First-principles data

Compound & System & Theory & Remark & Result \\
\hline
vapor-phase abstraction reaction of SiH(CH$_{3}$)$_{3}$ with hydrogen atoms producing SiH(CH$_{2}$)(CH$_{3}$)$_{2}$ and H$_{2}$ & - & transition-state theory with Eckart tunneling on ωB97M-V//ωB97X-D3(BJ) & - & common logarithm of the limiting high-pressure reaction probability per collision at 100 °C -6.9; common logarithm of the limiting high-pressure reaction probability per collision at 200 °C -5.9; common logarithm of the limiting high-pressure reaction probability per collision at 300 °C -5.2; common logarithm of the limiting high-pressure reaction probability per collision at 400 °C -4.7 \\
the gas-phase reaction Al(CH3CH(CH3)O)(CH3)2 + cyclo[CH2SiH2CH2SiH2] → Al(CH2SiH2CH2SiH2OCH(CH3)2)(CH3)2 & second reactant: a molecular model of a carbosilane ring of two Si; surface modeled: a low-k organosilicate & transition-state theory with Eckart tunneling on ωB97M-V//ωB97X-D3(BJ) & not checked against measurements; another of the model's groups binds in the highest saddle, which may lie too low; overstated, as the saddle lies below the reactants & common logarithm of the limiting high-pressure reaction probability per collision at 100 °C -6.7; common logarithm of the limiting high-pressure reaction probability per collision at 200 °C -6.8; common logarithm of the limiting high-pressure reaction probability per collision at 300 °C -6.8; common logarithm of the limiting high-pressure reaction probability per collision at 400 °C -6.8 \\
hydroxylated monoclinic ZrO$_{2}$(-111) facet bearing 4.5 bridging OH groups per square nanometer & reaction OH* + BuSH → SBu* + H2O (BuSH = butanethiol), 1.33 nm² supercell, gas pressure 10 Pa & transition-state theory on r²SCAN+rVV10 & this method missed its lab check on sticking probabilities; no saddle was found & log10 of the probability of reaction per gas-surface collision at 250 °C -0.8 \\
gas-phase reaction RuO4 + HOSiH2OSiH2OH → RuO3(OSiH2OSiH2OH)(OH) & second reactant: a molecular model of a pair of neighbouring silanols; surface modeled: silica & transition-state theory with Eckart tunneling on ωB97M-V//ωB97X-D3(BJ) & not checked against measurements; a proton relay through the neighboring OH wasn't searched, and can be far lower & common logarithm of the limiting high-pressure reaction probability per collision at 100 °C -21.5; common logarithm of the limiting high-pressure reaction probability per collision at 200 °C -18.3; common logarithm of the limiting high-pressure reaction probability per collision at 300 °C -16.1; common logarithm of the limiting high-pressure reaction probability per collision at 400 °C -14.6 \\